DFT results

Q: What does r2SCAN with HSE06 band edges give for the point defect Sc$_{Hf}$ in baddeleyite-type HfO$_2$ (growth conditions chosen to minimise the dopant's formation energy, chemical potentials of -8.01 eV (Sc) and -9.21 eV (Hf) referenced to the elements) (remark: not checked against measurements)?
A: The formation energy with Fermi level at valence band top (charge +1) is 1.04 eV, the formation energy with Fermi level at valence band top (charge -1) is 2.48 eV and the formation energy with Fermi level in mid gap is -0.37 eV.

Task: estimate the r2SCAN with HSE06 band edges result for the point defect Pt$_{i}$ in 3C-SiC (growth conditions chosen to minimise the dopant's formation energy, Pt chemical potential -0.86 eV referenced to the element) (remark: a lower state may be missing; not checked against measurements).
Answer: formation energy with Fermi level at valence band top (charge +2) 7.29 eV, formation energy with Fermi level at valence band top (charge +1) 8.21 eV, formation energy with Fermi level at valence band top (charge 0) 9.56 eV and formation energy with Fermi level in mid gap 9.33 eV

Q: What does r2SCAN with HSE06 band edges + a hydrogenic model with r2SCAN's band mass give for the point defect Sn$_{Al}$ in CuAu-I Ga$_{0.5}$Al$_{0.5}$As (ordered alloy, under the most favorable growth conditions for the defect, Δμ_Sn = -0.14 eV and Δμ_Al = -1.24 eV relative to the elemental phases) (remark: not converged with the cell's size; not checked against measurements)?
A: The formation energy with Fermi level at valence band top (charge 0) is 1.16 eV.

Task: estimate the r2SCAN with HSE06 band edges result for the point defect Cu$_{Mg}$ in MgO (growth conditions chosen to minimise the dopant's formation energy, chemical potentials of -0.47 eV (Cu) and -4.85 eV (Mg) referenced to the elements) (remark: the defect may not keep this charge in a larger cell; an unsure finite-size correction; not checked against measurements).
Answer: formation energy with Fermi level at valence band top (charge +3) -1.03 eV

Task: estimate the r2SCAN+rVV10 with HSE06 band edges result for Pt on B's site in h-BN (P63/mmc) (in the growth that favours it most, with chemical potentials relative to the elements of 0 eV for Pt and -1.77 eV for B) (remark: not converged with the cell's size; an unsure finite-size correction; not checked against measurements).
Answer: formation energy with Fermi level at valence band top (charge +2) 5.72 eV and formation energy with Fermi level at valence band top (charge -3) 20.03 eV

Task: estimate the r2SCAN with HSE06 band edges result for C on O's site in wurtzite ZnO (P63mc) (in the growth that favours it most, with chemical potentials relative to the elements of 0 eV for C and -3.28 eV for O) (remark: not checked against measurements).
Answer: formation energy with Fermi level at valence band top (charge +2) 1.87 eV, formation energy with Fermi level at valence band top (charge +1) 2.87 eV, formation energy with Fermi level at valence band top (charge 0) 4.22 eV, formation energy with Fermi level at valence band top (charge -1) 6.42 eV and formation energy with Fermi level in mid gap 4.14 eV

Task: estimate the r2SCAN+rVV10 with HSE06 band edges result for the point defect Fe$_{i}$ in AlSb (growth conditions chosen to minimise the dopant's formation energy, Fe chemical potential -0.1 eV referenced to the element) (remark: a lower state may be missing; not converged with the cell's size; not checked against measurements).
Answer: formation energy with Fermi level at valence band top (charge +2) 1.45 eV

Q: What does r2SCAN+rVV10 with HSE06 band edges give for the point defect Na$_{Sb}$ in rhombohedral Sb$_2$Te$_3$ (R$\bar{3}$m, rhombohedral) (growth conditions chosen to minimise the dopant's formation energy, chemical potentials of -1.77 eV (Na) and -0.28 eV (Sb) referenced to the elements) (remark: an unsure finite-size correction; not checked against measurements)?
A: The formation energy with Fermi level at valence band top (charge -2) is 0.20 eV and the formation energy with Fermi level in mid gap is -0.23 eV.

Task: estimate the r2SCAN with HSE06 band edges result for the point defect Zn$_{i}$ in Al$_7$BN$_8$ (Cm, monoclinic) (chemically ordered alloy, growth conditions giving the lowest formation energy, Δμ(Zn) = 0 eV with respect to elemental Zn) (remark: a lower state may be missing; not checked against measurements).
Answer: formation energy with Fermi level at valence band top (charge +2) -1.64 eV, formation energy with Fermi level at valence band top (charge 0) 4.63 eV and formation energy with Fermi level in mid gap 3.44 eV

Q: What does r2SCAN with HSE06 band edges give for the point defect Li$_{Ti}$ in rutile TiO$_2$ (growth conditions chosen to minimise the dopant's formation energy, chemical potentials of -3.1 eV (Li) and -7.76 eV (Ti) referenced to the elements) (remark: not checked against measurements)?
A: The formation energy with Fermi level at valence band top (charge +1) is 4.07 eV, the formation energy with Fermi level at valence band top (charge 0) is 4.53 eV, the formation energy with Fermi level at valence band top (charge -3) is 6.32 eV and the formation energy with Fermi level in mid gap is 1.25 eV.

Task: estimate the r2SCAN+rVV10 with HSE06 band edges + a hydrogenic model with r2SCAN's band mass result for the point defect S$_{P}$ in InP (growth conditions chosen to minimise the dopant's formation energy, chemical potentials of -1.41 eV (S) and -0.71 eV (P) referenced to the elements) (remark: not checked against measurements).
Answer: formation energy with Fermi level at valence band top (charge 0) 0.64 eV

Q: What does r2SCAN with HSE06 band edges give for the point defect C$_{N}$ in ordered In$_{0.125}$Al$_{0.875}$N (Cm, monoclinic) (ordered alloy, 2a site coordinated by 4 Al at an average distance of 1.92 Å, Δμ_C = 0 eV and Δμ_N = -0.2 eV relative to the elemental phases) (remark: not checked against measurements)?
A: The formation energy with Fermi level at valence band top (charge +2) is 4.18 eV, the formation energy with Fermi level at valence band top (charge +1) is 3.88 eV, the formation energy with Fermi level at valence band top (charge 0) is 4.46 eV, the formation energy with Fermi level at valence band top (charge -1) is 6.22 eV and the formation energy with Fermi level in mid gap is 3.95 eV.

Q: What does r2SCAN+rVV10 with HSE06 band edges give for the point defect Gd$_{W}$ in 2H-WS$_2$ (growth conditions chosen to minimise the dopant's formation energy, chemical potentials of -6.14 eV (Gd) and -2.74 eV (W) referenced to the elements) (remark: not converged with the cell's size; the guest's 4f shell is frozen; not checked against measurements)?
A: The formation energy with Fermi level at valence band top (charge -1) is 4.46 eV and the formation energy with Fermi level in mid gap is 3.67 eV.

Task: estimate the r2SCAN with HSE06 band edges result for the point defect Ta$_{In}$ in GaInZnO$_4$ (R3m, rhombohedral) (growth conditions chosen to minimise the dopant's formation energy, chemical potentials of -3.48 eV (Ta) and -0.02 eV (In) referenced to the elements) (remark: not checked against measurements).
Answer: formation energy with Fermi level at valence band top (charge +2) -4.52 eV and formation energy with Fermi level in mid gap -1.49 eV

Q: What does r2SCAN with HSE06 band edges give for the point defect Ti$_{i}$ in ordered Hf$_{0.5}$Zr$_{0.5}$O$_2$ (Cmmm, orthorhombic) (growth conditions chosen to minimise the dopant's formation energy, Ti chemical potential -0.28 eV referenced to the element) (remark: a lower state may be missing; the host itself is unstable; the chemical potentials are unsure; an unsure finite-size correction; not checked against measurements)?
A: The formation energy with Fermi level at valence band top (charge +4) is -12.83 eV and the formation energy with Fermi level in mid gap is -2.23 eV.

Q: What does r2SCAN+rVV10 with HSE06 band edges give for Er on Mo's site in 2H-MoS2 (P63/mmc) (in the growth that favours it most, with chemical potentials relative to the elements of -5.88 eV for Er and -2.92 eV for Mo) (remark: the guest's 4f shell is frozen; not checked against measurements)?
A: The formation energy with Fermi level at valence band top (charge 0) is 3.71 eV, the formation energy with Fermi level at valence band top (charge -1) is 3.88 eV, the formation energy with Fermi level at valence band top (charge -2) is 4.79 eV and the formation energy with Fermi level in mid gap is 3.14 eV.

Task: estimate the r2SCAN with HSE06 band edges result for the point defect P$_{i}$ in ferroelectric orthorhombic ZrO$_2$ (growth conditions chosen to minimise the dopant's formation energy, P chemical potential 0 eV referenced to the element) (remark: a lower state may be missing; the guest may have taken a host atom's site; not checked against measurements).
Answer: formation energy with Fermi level at valence band top (charge -3) 17.06 eV

Q: What does hybrid DFT (HSE06) give for the point defect Cu$_{i}$ in GaSb (Δμ$_i$ = 0 for all elements, relative to the elemental phases) (remark: an unsure finite-size correction; a lower state may be missing; the guest may have taken a host atom's site; not checked against measurements)?
A: The formation energy with Fermi level at valence band top (charge -1) is 2.25 eV.

Task: estimate the hybrid DFT (HSE06) result for the point defect Ru$_{W}$ in 2H-WSe$_2$ (Δμ$_i$ = 0 for all elements, relative to the elemental phases) (remark: a lower state may be missing; a hybrid suits this metal reservoir poorly; not checked against measurements).
Answer: formation energy with Fermi level at valence band top (charge -1) 3.11 eV

Task: estimate the r2SCAN with HSE06 band edges result for the point defect B$_{Al}$ in ordered Ga$_{0.125}$Al$_{0.875}$N (Cm, monoclinic) (ordered alloy, 4b site with 4 N nearest neighbors at an average distance of 1.89 Å, under the growth conditions most favorable for the defect, Δμ_B = -1.45 eV and Δμ_Al = -1.96 eV relative to the elemental phases) (remark: not checked against measurements).
Answer: formation energy with Fermi level at valence band top (charge +1) 1.94 eV, formation energy with Fermi level at valence band top (charge 0) 2.02 eV, formation energy with Fermi level at valence band top (charge -1) 7.90 eV and formation energy with Fermi level in mid gap 2.02 eV

Q: What does r2SCAN with HSE06 band edges give for a substitutional manganese impurity at the yttrium site in monoclinic Al3YN4 (Cm) (ordered alloy, at the chemical-potential limit that minimizes the defect formation energy, μ_Mn = -0.36 eV and μ_Y = -2.89 eV referenced to the elements) (remark: the host itself is unstable; the chemical potentials are unsure; the defect may not keep this charge in a larger cell; not checked against measurements)?
A: The formation energy with Fermi level at valence band top (charge +3) is -3.26 eV.

Q: What does r2SCAN with HSE06 band edges give for the point defect Ge$_{Hf}$ in HfSiO$_4$ (I4$_1$/amd, tetragonal) (growth conditions chosen to minimise the dopant's formation energy, chemical potentials of -3.25 eV (Ge) and -9.45 eV (Hf) referenced to the elements) (remark: not checked against measurements)?
A: The formation energy with Fermi level at valence band top (charge +2) is 1.92 eV, the formation energy with Fermi level at valence band top (charge 0) is 2.84 eV, the formation energy with Fermi level at valence band top (charge -1) is 6.77 eV, the formation energy with Fermi level at valence band top (charge -2) is 10.60 eV and the formation energy with Fermi level in mid gap is 2.84 eV.

Q: What does r2SCAN with HSE06 band edges give for the point defect As$_{i}$ in zinc-blende Ge$_{0.5}$Si$_{0.5}$ (growth conditions chosen to minimise the dopant's formation energy, As chemical potential -0.24 eV referenced to the element) (remark: a lower state may be missing; not checked against measurements)?
A: The formation energy with Fermi level at valence band top (charge +1) is 3.78 eV, the formation energy with Fermi level at valence band top (charge 0) is 4.25 eV, the formation energy with Fermi level at valence band top (charge -1) is 4.98 eV, the formation energy with Fermi level at valence band top (charge -2) is 6.71 eV, the formation energy with Fermi level at valence band top (charge -3) is 7.94 eV and the formation energy with Fermi level in mid gap is 4.25 eV.

Task: estimate the r2SCAN with HSE06 band edges result for Fe on Si's site in α-Si3N4 (P31c) (on the 6c site with 4 N neighbours at a mean 1.74 Å, in the growth that favours it most, with chemical potentials relative to the elements of 0 eV for Fe and -1.6 eV for Si) (remark: not converged with the cell's size; not checked against measurements).
Answer: formation energy with Fermi level at valence band top (charge +2) 2.44 eV

Q: What does r2SCAN with HSE06 band edges give for the point defect Mn$_{Al}$ in AlAs (growth conditions chosen to minimise the dopant's formation energy, chemical potentials of -0.51 eV (Mn) and -0.73 eV (Al) referenced to the elements) (remark: the defect may not keep this charge in a larger cell; not checked against measurements)?
A: The formation energy with Fermi level at valence band top (charge -2) is 4.78 eV.

Q: What does r2SCAN with HSE06 band edges give for the point defect Mg$_{B}$ in zinc-blende BP (growth conditions chosen to minimise the dopant's formation energy, chemical potentials of -1.25 eV (Mg) and -0.78 eV (B) referenced to the elements) (remark: not converged with the cell's size; not checked against measurements)?
A: The formation energy with Fermi level at valence band top (charge 0) is 4.97 eV, the formation energy with Fermi level at valence band top (charge -1) is 5.74 eV and the formation energy with Fermi level in mid gap is 4.76 eV.

Q: What does r2SCAN with HSE06 band edges give for the point defect B$_{i}$ in Si (growth conditions chosen to minimise the dopant's formation energy, B chemical potential -0.06 eV referenced to the element) (remark: a lower state may be missing; the defect may not keep this charge in a larger cell; not checked against measurements)?
A: The formation energy with Fermi level at valence band top (charge -2) is 6.48 eV.

Q: What does r2SCAN with HSE06 band edges give for C on O's site in α-Ga2O3 (R-3c) (in the growth that favours it most, with chemical potentials relative to the elements of 0 eV for C and -3.34 eV for O) (remark: an unsure finite-size correction; not checked against measurements)?
A: The formation energy with Fermi level at valence band top (charge +4) is -5.91 eV.

Q: What does r2SCAN+rVV10 with HSE06 band edges give for Zr on Zn's site in ZnTe (F-43m) (in the growth that favours it most, with chemical potentials relative to the elements of -1.23 eV for Zr and -0.08 eV for Zn) (remark: not checked against measurements)?
A: The formation energy with Fermi level at valence band top (charge +2) is 0.27 eV, the formation energy with Fermi level at valence band top (charge +1) is 0.97 eV, the formation energy with Fermi level at valence band top (charge 0) is 2.30 eV, the formation energy with Fermi level at valence band top (charge -1) is 4.29 eV, the formation energy with Fermi level at valence band top (charge -2) is 6.94 eV and the formation energy with Fermi level at valence band top (charge -3) is 9.56 eV.

Task: estimate the r2SCAN with HSE06 band edges result for the point defect B$_{i}$ in rhombohedral TiBaO$_3$ (R3m, rhombohedral) (growth conditions chosen to minimise the dopant's formation energy, B chemical potential -0.6 eV referenced to the element) (remark: a lower state may be missing; not checked against measurements).
Answer: formation energy with Fermi level at valence band top (charge +3) -6.99 eV and formation energy with Fermi level in mid gap -1.06 eV

Task: estimate the r2SCAN with HSE06 band edges result for interstitial As in ScAl7N8 (Cm) (an ordered alloy, in the growth that favours it most, with chemical potentials relative to the elements of 0 eV for As) (remark: a lower state may be missing; an unsure finite-size correction; not checked against measurements).
Answer: formation energy with Fermi level at valence band top (charge +5) -1.90 eV, formation energy with Fermi level at valence band top (charge +4) -0.01 eV and formation energy with Fermi level at valence band top (charge +3) 0.83 eV

Q: What does r2SCAN with HSE06 band edges give for the point defect Se$_{O}$ in cassiterite (SnO$_2$) (growth conditions chosen to minimise the dopant's formation energy, chemical potentials of -0.37 eV (Se) and -2.54 eV (O) referenced to the elements) (remark: an unsure finite-size correction; not checked against measurements)?
A: The formation energy with Fermi level at valence band top (charge +6) is -3.90 eV, the formation energy with Fermi level at valence band top (charge +5) is -3.06 eV, the formation energy with Fermi level at valence band top (charge +4) is -2.42 eV and the formation energy with Fermi level at valence band top (charge +3) is -0.63 eV.